DFT results

DFT (PBEsol) run on Al4C2SSe (space group I-4) finished: reciprocal of the direction-averaged inverse hole effective mass = 0.432 m₀, shear modulus (VRH average) = 63.62 GPa, Hill-averaged Young's modulus = 160.3 GPa, single-crystal elastic constant C11 = 169.2 GPa, single-crystal elastic constant C12 = 78.77 GPa
hybrid DFT (HSE06) run on Sn2Si3Ge3 (space group Pm, #6) finished: reciprocal of the direction-averaged inverse hole effective mass = 0.128 m₀, shear modulus (VRH average) = 50.06 GPa, Hill-averaged Young's modulus = 121.6 GPa, frequency of the highest optical mode at Γ in the computed cell = 401.3 cm⁻¹, mixing enthalpy with respect to Pmn21 SnGe3 and Pmn21 SnSi3 = 10.96 meV per atom, ν_H = 0.214
r²SCAN+D3(BJ)-ATM run on Mg3HfZr2N6 (space group C2/m, #12) finished: reciprocal of the direction-averaged inverse hole effective mass = 0.496 m₀
vdW-DF3-opt2 run on KLiBeTe2 (space group P3m1, #156) finished: reciprocal of the direction-averaged inverse hole effective mass = 0.477 m₀, shear modulus (VRH average) = 15.64 GPa, Hill-averaged Young's modulus = 39.74 GPa, single-crystal elastic constant C11 = 50.03 GPa, single-crystal elastic constant C12 = 23.83 GPa
DFT-LDA run on ZnSiN2 (space group I-42d) finished: reciprocal of the direction-averaged inverse hole effective mass = 1.143 m₀
N12 run on AuTaO3 (space group R-3c) finished: reciprocal of the direction-averaged inverse hole effective mass = 1.302 m₀, shear modulus (VRH average) = 74.99 GPa, Hill-averaged Young's modulus = 201.7 GPa, single-crystal elastic constant C11 = 312.7 GPa, single-crystal elastic constant C12 = 149.2 GPa
DFT (r2SCAN) run on Mg2CdZn2O5 (space group I-4m2, #119) finished: reciprocal of the direction-averaged inverse hole effective mass = 1.079 m₀
MVS run on Zn6GeO8 (space group Fm-3m, #225) finished: reciprocal of the direction-averaged inverse hole effective mass = 0.853 m₀